{"compound": "MgSnO₃ (magnesium metastannate)", "space_group": "R3c", "method": "Meep, on r²SCAN with the gap of HSE06", "efficiency of a flat lens's zone at 532 nm [%]": 21}
{"compound": "lead zirconium sulfide Pb₂ZrS₄", "space_group": "Pbam", "method": "Meep, on r²SCAN with the gap of HSE06", "efficiency of a flat lens's zone at 532 nm [%]": 38.9}
{"compound": "Ga3AlN4", "space_group": "Pm", "method": "Meep, on r²SCAN with the gap of HSE06", "efficiency of a flat lens's zone at 532 nm [%]": 39.8}
{"compound": "B₂Bi₂CaO₇", "space_group": "P6₃/m", "method": "Meep, on r²SCAN+rVV10 with the gap of HSE06", "efficiency of a flat lens's zone at 532 nm [%]": 39.9}
{"compound": "BaIn2O4", "space_group": "P21/c", "method": "Meep, on r²SCAN with the gap of HSE06", "efficiency of a flat lens's zone at 532 nm [%]": 30.4}
{"compound": "Cs3Mo2O7Br", "space_group": "P63/mmc", "method": "Meep, on r²SCAN with the gap of HSE06", "efficiency of a flat lens's zone at 532 nm [%]": 19.2}
{"compound": "Pb2TeO5", "space_group": "C2/c", "method": "Meep, on r²SCAN with the gap of HSE06", "efficiency of a flat lens's zone at 532 nm [%]": 49}
{"compound": "chalcopyrite zinc silicon arsenide", "space_group": "I-42d", "method": "Meep, on r²SCAN+rVV10 with the gap of HSE06", "efficiency of a flat lens's zone at 532 nm [%]": 47.1}
{"compound": "BGa₃N₄", "space_group": "Cm", "method": "Meep, on r²SCAN with the gap of HSE06", "efficiency of a flat lens's zone at 532 nm [%]": 44.2}
{"compound": "Rb₂TeO₃ (rubidium tellurite)", "space_group": "C2/m", "method": "Meep, on r²SCAN with the gap of HSE06", "efficiency of a flat lens's zone at 532 nm [%]": 13.2}
{"compound": "SrBi₂Nb₂O₉ (strontium bismuth niobate)", "space_group": "I4/mmm", "method": "Meep, on r²SCAN with the gap of HSE06", "efficiency of a flat lens's zone at 532 nm [%]": 52}
{"compound": "Ga₂Mg₂S₃Se₂", "space_group": "P1", "method": "Meep, on r²SCAN with the gap of HSE06", "efficiency of a flat lens's zone at 532 nm [%]": 51.5}
{"compound": "GaTiTaO6", "space_group": "Pna21", "method": "Meep, on r²SCAN with the gap of HSE06", "efficiency of a flat lens's zone at 532 nm [%]": 41.3}
{"compound": "magnesium mercury telluride Mg₃HgTe₄", "space_group": "P-43m", "system": "gap: HSE06, wavelength: 532, pitch: 239, height: 266", "method": "an index that was given by hand", "remark": "with an index that was given by hand", "efficiency of a flat lens's zone at 532 nm [%]": 78, "film's refractive index n at 532 nm": 2.98, "film's extinction coefficient k at 532 nm": 0.00}
{"compound": "BBaLiO₃", "space_group": "P2₁/c", "method": "Meep, on r²SCAN with the gap of HSE06", "efficiency of a flat lens's zone at 532 nm [%]": 14.1}
{"compound": "barium bismuth oxide BaBi₂O₄", "space_group": "C2/m", "system": "gap: HSE06, wavelength: 532, pitch: 239, height: 266", "method": "Meep, on r²SCAN with the gap of HSE06", "efficiency of a flat lens's zone at 532 nm [%]": 32}